First-principles data

crystal; case; method; remark; E(+1/-1) − EV in terms of the 4H-SiC valence band edge [eV]; thermodynamic charge-transition level ε(+1/-1) below the conduction-band minimum of 4H-SiC [eV]; ε(+1/-1) − E_VBM, a-SiO2 [eV]; conduction band minimum of amorphous SiO2 minus the (+1/-1) charge transition level [eV]
interstitial H near the SiO2/4H-SiC interfaces on both polar faces; 1.0 Å into the 4H-SiC from interface 1, the Si face, (0001), of 4H-SiC against SiO2, bonded to 1 C + 1 Si at charge +1, bonded to 3 Si at charge -1; HSE06; "one site in one model; its depth differs with its charge; this method missed its lab check"; 1.88; 1.25; 4.05; 3.42